Computed values

Compound  Symmetry  Functional  Calculated band gap [eV]
AlN3Sc2  I4/mmm  DFT (r2SCAN)  0.7